Calculated properties

compound & space group & theory & result & measured \\
\hline
mullite-type Bi2Ga4O9 & - & derived from r2SCAN and from the RPA on formation and cohesion (on r2SCAN's orbitals) & random-phase approximation energy of formation relative to the DFT value -0.039 eV atom⁻¹ & - \\
Ca5La & P-6m2 & DFT (r2SCAN) & theoretical density 2.21 g/cm^3; signed distance to the hull of all other phases (positive above) 5 meV/atom; atomisation energy per atom 2.39 eV atom⁻¹; Fermi-level density of states 0.46 per eV per atom & - \\
ScZr & P-6m2 & DFT (r2SCAN) & net spin moment 0.14 Bohr magnetons per atom & - \\
CoCO3 & R-3c & DFT (r2SCAN) & highest magnetic moment on any atom 2.59 Bohr magnetons; magnetic polarization J 0.00 T; energy by which FM order is favored over the best competing order -11 meV per magnetic atom & saturation magnetisation = 0.0603 T (in the basal plane, spontaneous weak ferromagnetic moment of canted antiferromagnet, not sublattice saturation) \\